First-principles data

(In, Gd)-codoped w-AlN with In on 4.17% and Gd on 4.17% of cation sites, fully relaxed, one Al44In2Gd2N48 SQS, uniform switching through the layered hexagonal (P6_3/mmc) structure | HSE06 on r2SCAN+rVV10 geometries (remark: not checked against measurements) | polarization reversal barrier: 246.7 meV per formula unit
(Mg, Si)-codoped w-AlN with Mg on 16.7% and Si on 16.7% of cation sites, Al32Mg8Si8N48 SQS (one configuration), (0001) film strained biaxially by +2%, homogeneous +P to -P or reverse switching through the layered hexagonal structure | HSE06 on r2SCAN+rVV10 geometries (remark: not checked against measurements) | polarization reversal barrier: 298.8 meV per formula unit
(Zn, Zr)-codoped w-AlN with Zn on 8.33% and Zr on 8.33% of cation sites, (0001) film, equibiaxial strain +2%, one SQS realization (Al40Zn4Zr4N48), lowest unconstrained path found for polarization switching in 48 f.u. | HSE06 on r2SCAN+rVV10 geometries (remark: not checked against measurements) | polarization reversal barrier: 72.5 meV per formula unit
polar orthorhombic (Pca21) Hf0.5Zr0.5O2 with Ca on 3.12% of the cation sites and W on 3.12% of the cation sites, all stresses relaxed to zero, one SQS model Hf15Zr15CaWO64, homogeneous (not domain-wall) switching with polar and spacer layers swapped | DFT-LDA (remark: not checked against measurements) | polarization reversal barrier: 47.4 meV per formula unit | energy of the polarization-reversed state with respect to the starting state, for a fixed dopant arrangement: -0.2 meV per formula unit | half of the polarisation reversal 2P_s along the c-axis: 56.0 μC/cm2
(In, Gd)-codoped w-AlN with In on 16.7% and Gd on 16.7% of cation sites, unstressed, one Al32In8Gd8N48 SQS, +P to −P along the lowest unconstrained path located, 48 f.u. switched | DFT-LDA (remark: not checked against measurements) | polarization reversal barrier: 69.3 meV per formula unit
wurtzite ZnO with Ca on 25% of the cation sites, (0001) film at +2% biaxial strain, one quasi-random Zn36Ca12O48 cell, uniform polarization reversal through the layered hexagonal structure | r2SCAN meta-GGA (remark: not checked against measurements) | polarization reversal barrier: 98.2 meV per formula unit | energy of the polarization-reversed state with respect to the starting state, for a fixed dopant arrangement: 3.6 meV per formula unit | half of the polarisation reversal 2P_s along the c-axis: 59.8 μC/cm2
polar Pca2₁ phase of ZrO2 with 6.25 cat.% La and compensating vacancies on 1.56% of O sites, (111)-oriented film at 0% epitaxial strain, biaxial, one Zr30La2O63 special quasirandom structure, uniform switching through the Pbcm phase, oxygen ions passing through the cation planes | DFT-LDA (remark: not checked against measurements) | polarization reversal barrier: 125.9 meV per formula unit | energy of the polarization-reversed state with respect to the starting state, for a fixed dopant arrangement: 4.3 meV per formula unit | half of the polarisation reversal 2P_s along the c-axis: 65.7 μC/cm2
polar orthorhombic (Pca21) HfO2 with N on 3.12% of the anion sites and compensating vacancies on 1.56% of the O sites, (111) film at +2% biaxial strain, Hf32O61N2 cell, uniform polarization reversal through the tetragonal structure | r2SCAN meta-GGA (remark: not checked against measurements; the tetragonal structure is distorted) | polarization reversal barrier: 46.2 meV per formula unit | energy of the polarization-reversed state with respect to the starting state, for a fixed dopant arrangement: -1.0 meV per formula unit | half of the polarisation reversal 2P_s along the c-axis: 43.2 μC/cm2
polar orthorhombic (Pca21) Hf0.5Zr0.5O2 with Y on 3.12% of the cation sites and P on 3.12% of the cation sites, stress-free, one quasi-random Hf15Zr15YPO64 cell, uniform polarization reversal with the polar and spacer layers swapping roles | r2SCAN+rVV10 (remark: not checked against measurements; the band's highest image may be no saddle; another path to the same state is lower) | polarization reversal barrier: 99.8 meV per formula unit
wurtzite AlN with Ca on 8.33% of the cation sites and Ti on 8.33% of the cation sites, (0001) film at +2% biaxial strain, one quasi-random Al40Ca4Ti4N48 cell, uniform polarization reversal through the layered hexagonal structure | DFT (PBEsol) (remark: not checked against measurements) | polarization reversal barrier: 192.8 meV per formula unit | energy of the polarization-reversed state with respect to the starting state, for a fixed dopant arrangement: 14.0 meV per formula unit | half of the polarisation reversal 2P_s along the c-axis: 114.9 μC/cm2
polar Pca2₁ phase of Hf0.5Zr0.5O2 with 3.12 cat.% Sr and compensating vacancies on 1.56% of O sites, (111)-oriented film at -2% epitaxial strain, biaxial, one Zr16Hf15SrO63 special quasirandom structure, uniform switching in which polar layers become spacers and vice versa | HSE06 on r2SCAN+rVV10 geometries (remark: not checked against measurements) | polarization reversal barrier: 38.3 meV per formula unit
wurtzite AlN with Be on 8.33% of the cation sites and Hf on 8.33% of the cation sites, stress-free, one quasi-random Al40Be4Hf4N48 cell, lowest unconstrained path found for polarization reversal in 48 formula units | HSE06 on r2SCAN+rVV10 geometries (remark: not checked against measurements) | polarization reversal barrier: 69.4 meV per formula unit
polar Pca2₁ phase of HfO2 with 6.25 cat.% Nd and compensating vacancies on 1.56% of O sites, (111) film, equibiaxial strain 0%, one SQS realization (Hf30Nd2O63), lowest unconstrained path found for polarization switching in 32 f.u. | DFT (PBEsol) (remark: not checked against measurements) | polarization reversal barrier: 47.9 meV per formula unit
ZrO2 in the polar orthorhombic Pca2_1 structure with Sr replacing 3.12% of the cations and O vacancies on 1.56% (compensating) and 3.12% (uncompensated) of the O sites, all stresses relaxed to zero, one SQS model Zr31SrO61, homogeneous (not domain-wall) switching with polar and spacer layers swapped | DFT (PBEsol) (remark: not checked against measurements) | polarization reversal barrier: 39.8 meV per formula unit | energy of the polarization-reversed state with respect to the starting state, for a fixed dopant arrangement: 29.0 meV per formula unit | half of the polarisation reversal 2P_s along the c-axis: 47.3 μC/cm2
polar Pca2₁ phase of ZrO2 with 6.25 cat.% Er and compensating vacancies on 1.56% of O sites, (111) layer under equibiaxial strain of 0%, one Zr30Er2O63 special quasi-random cell, domain-wall-free polarization reversal through the tetragonal phase | r2SCAN+rVV10 (remark: not checked against measurements) | polarization reversal barrier: 31.8 meV per formula unit | energy of the polarization-reversed state with respect to the starting state, for a fixed dopant arrangement: 12.4 meV per formula unit | half of the polarisation reversal 2P_s along the c-axis: 48.3 μC/cm2 | spontaneous polarization in the film thickness direction: 28.1 μC/cm2
FE-phase HfO2 (Pca21) with [Y] = 12.5% of cation sites, compensating [V_O] = 3.12% of O sites and the dopants filling consecutive cation c-planes one by one, uniform P → −P switching, polar ↔ spacer layer conversion, unstressed Hf28Y4O62 cell | DFT (PBEsol) (remark: not checked against measurements; a more distorted form of the stress-free polar phase is lower) | polarization reversal barrier: 33.8 meV per formula unit | energy of the polarization-reversed state with respect to the starting state, for a fixed dopant arrangement: 21.4 meV per formula unit | half of the polarisation reversal 2P_s along the c-axis: 43.2 μC/cm2
Mg-doped wurtzite BeO with Mg on 16.7% of cation sites, unstressed, one Be40Mg8O48 SQS, +P to −P along the lowest unconstrained path located, 48 f.u. switched | r2SCAN meta-GGA (remark: not checked against measurements) | polarization reversal barrier: 38.9 meV per formula unit
Gd-doped wurtzite GaN with Gd on 33.3% of cation sites, Ga32Gd16N48 SQS (one configuration), (0001) film strained biaxially by +3%, homogeneous +P to -P or reverse switching through the layered hexagonal structure | r2SCAN+rVV10 (remark: not checked against measurements) | polarization reversal barrier: 249.3 meV per formula unit | energy of the polarization-reversed state with respect to the starting state, for a fixed dopant arrangement: -0.4 meV per formula unit
polar Pca2₁ phase of HfO2 with 6.25 cat.% In and compensating vacancies on 1.56% of O sites, (111)-oriented film at 0% epitaxial strain, biaxial, one Hf30In2O63 special quasirandom structure, uniform switching in which polar layers become spacers and vice versa | HSE06 on r2SCAN+rVV10 geometries (remark: not checked against measurements; may be too low, as this method's own top may lie elsewhere; another path to the same state is lower) | polarization reversal barrier: 59.2 meV per formula unit
polar Pca2₁ phase of Hf0.5Zr0.5O2 with 6.25 cat.% Mg and compensating vacancies on 3.12% of O sites, (001)-oriented film at +2% epitaxial strain, biaxial, one Hf15Zr15Mg2O62 special quasirandom structure, uniform switching through the Pbcm phase, oxygen ions passing through the cation planes | HSE06 on r2SCAN+rVV10 geometries (remark: not checked against measurements) | polarization reversal barrier: 182.9 meV per formula unit
(Zn, Ti)-codoped w-AlN with Zn on 16.7% and Ti on 16.7% of cation sites, (0001) film, equibiaxial strain +2%, one SQS realization (Al32Zn8Ti8N48), lowest unconstrained path found for polarization switching in 48 f.u. | r2SCAN meta-GGA (remark: not checked against measurements) | polarization reversal barrier: 69.7 meV per formula unit
(Mg, Zr)-codoped w-AlN with Mg on 8.33% and Zr on 8.33% of cation sites, (0001) film, equibiaxial strain -3%, one SQS realization (Al40Mg4Zr4N48), lowest unconstrained path found for polarization switching in 48 f.u. | HSE06 on r2SCAN+rVV10 geometries (remark: not checked against measurements) | polarization reversal barrier: 86.3 meV per formula unit
polar orthorhombic (Pca21) Hf0.5Zr0.5O2 with Y on 12.5% of the cation sites and compensating vacancies on 3.12% of the O sites, (001) film at +2% biaxial strain, one quasi-random Hf14Zr14Y4O62 cell, uniform polarization reversal with the polar and spacer layers swapping roles | HSE06 on r2SCAN+rVV10 geometries (remark: not checked against measurements) | polarization reversal barrier: 32.3 meV per formula unit
AlN in the wurtzite structure with 25% Mg and 25% Hf cation substitution and with doped and dopant-free cation planes alternating along c, zero stress, Al24Mg12Hf12N48 supercell, homogeneous polarization switching via the layered hexagonal phase | DFT-LDA (remark: not checked against measurements) | polarization reversal barrier: 28.2 meV per formula unit | energy of the polarization-reversed state with respect to the starting state, for a fixed dopant arrangement: 0.0 meV per formula unit | half of the polarisation reversal 2P_s along the c-axis: 112.2 μC/cm2